Simulation summary

At the optB88-vdW//rev-vdW-DF2 level, CH3CH2I(ads) → CH3CHI(ads) + H(ads) on Mo(110) at a PhEt precoverage of 1.7 nm⁻² (1.75 nm² cell, PhEt: ethylbenzene) (remark: not checked against measurements; an adsorbed state may be short-lived; the search may have missed a lower arrangement of the layer) shows a reaction energy with each species adsorbed separately of 1.80 eV. At the RPBE//rev-vdW-DF2 level, O atom transfer from adsorbed HCO to the Al-terminated NiAl(100) surface, leaving CH* (remark: not checked against measurements) shows a reaction energy with each species adsorbed separately of -1.12 eV. According to r2SCAN on HSE06 geometries, the La-La pair (La_{Zr}–La_{Hf}) in ordered Hf0.5Zr0.5O2 (Pc) (polar orthorhombic phase, Hf and Zr in alternate (001) planes, charge -1, spin 1/2, about C1 symmetry, nucleus: Hf with 7 O at 2.11 to 2.15 Å, 2.14 Å from the atom with the most spin) (remark: this charge is never the stable one; the defect's images may have set the spin's place; the isotropic part lacks core polarization) has an isotropic hyperfine coupling constant of ¹⁷⁷Hf of -16.1 MHz and a ¹⁷⁷Hf anisotropic hyperfine parameter b (A∥ = a + 2b) of -0.45 MHz. At the HSE06 level, the Si-Bi pair (Si_{i}–Bi_{Si}) in silicon (Si) (charge 0, spin 1/2, about Cs symmetry, nucleus: Si with 3 Si at 2.29 to 2.34 Å and 1 Bi at 2.53 Å, part of the defect, 2.53 Å from the atom with the most spin) (remark: the isotropic part lacks core polarization) shows a smallest-magnitude principal value of the ²⁹Si hyperfine tensor of 5.23 MHz, an intermediate-magnitude principal value of the ²⁹Si hyperfine tensor of 7.90 MHz and a largest-magnitude principal value of the ²⁹Si hyperfine tensor of 10.3 MHz. At the r2SCAN ΔSCF level, the Sn-Mg pair (Sn_{In}–Mg_{In}) in bixbyite indium oxide (charge 0, on the In site with 6 O at 2.13 to 2.23 Å and the In site with 6 O at 2.18 Å, atom: Sn with 6 O at 2.06 to 2.11 Å, part of the defect) (remark: such values missed their lab check, which had only other elements) shows a Sn 3d XPS chemical shift vs. Sn on the In site (q = +1) of -0.45 eV, a Sn 3d initial-state CLS vs. Sn_In (q = +1) of -0.45 eV and a core-hole screening contribution to the Sn 3d binding-energy shift with respect to substitutional Sn_In with charge +1 of 0.00 eV. According to CCSD(T)//ωB97X-D3(BJ), gaseous GaMe3(NHMe2) (name: (dimethylamine)trimethylgallium) (remark: not checked against measurements) has a vertical IP of 8.82 eV and an adiabatic IP of 7.75 eV. At the HSE06 level, an O vacancy with one H 2.6 Å away (charge 0; as H on metal; the missing O was bonded to 3 In and 1 Zn; the metals nearest to the vacant site are In at 1.8 Å, Zn at 1.9 Å, In at 2.2 Å, In at 2.7 Å and In at 3.4 Å) in indium zinc oxide (amorphous, 2 In per 1 Zn) (remark: not checked against measurements; a learned potential made the glass; the structure isn't a minimum in HSE06; it may ionize in a larger cell) shows an energy with respect to the mean of the two adjacent charge states (positive means this state is never stable) of 1.26 eV. According to r2SCAN+rVV10//rev-vdW-DF2, an adlayer of CH3O on Al-terminated Ni2Al3(10-11) (1.21 nm² cell) (remark: not checked against measurements; the surface itself rearranges; at best metastable in rev-vdW-DF2; the program warned about an electronic state; may be far too high, as forms that rebuild the surface were set aside) has an E_f/adsorbate (mean) at 12.4 per nm², gas references CH4, H2O and H2 of 0.17 eV. According to G0W0@r2SCAN + r2SCAN relaxation energies, Rh on Ta's site in Ta3N5 (Cmcm) (on the 8f site with 6 N neighbours at a mean 2.09 Å) (remark: less sure for a partly filled d or f shell; a charge may not be stable; not converged with the cell's size; not checked against measurements) has an E(5+/4+) - E_VBM of 0.11 eV, an E(4+/3+) - E_VBM of 0.41 eV and an E(3+/2+) - E_VBM of 0.51 eV. At the ωB97M-V//ωB97X-D3(BJ) level, the product complex of the gas-phase protolysis Ir(acac)(CO)2 + (CH3)3CNH2 → Ir((CH3)3CNH)(CO)2 + Hacac (singlet; Hacac: acetylacetone (enol), acac: acetylacetonate) (remark: not checked against measurements) shows a ΔH(298 K) relative to separated reactants of 91.5 kJ mol⁻¹. According to r2SCAN-D4//ωB97X-D3(BJ), the bimolecular oxidative-addition reaction between IrCl(CO)3(g) and HI(g) producing IrHClI(CO)3(g) (remark: the same calculation in ωB97M-V missed its lab check on transition metals' reaction enthalpies; the path may end in a higher isomer of the product) has a ΔH_rxn at 298 K of -67.2 kJ mol⁻¹. At the HSE06 level, interstitial O near the interface of monoclinic HfO2(001) on amorphous SiO2 (5.5 Å into the amorphous SiO2 from interface 1, bonded to 1 O at charge +2, bonded to 2 Si at charge -2, Fermi level at the VBM of monoclinic HfO2, against O2 molecules) (remark: one site in one model; its depth differs with its charge; not checked against measurements) shows a ΔHf (q = +1) of -0.52 eV.